DFT results

Crystal, Case, Method, Remark, "Solute segregation energy, referenced to a substitutional site in bulk Rh (negative values favour segregation) [eV]"
In in the symmetric tilt Σ3(112)/[1-10] GB of fcc Rh, "Rh substitutional site, 3.6 Å off the boundary plane, 1 solute/0.71 nm²", r2SCAN, this method missed its lab check, -0.04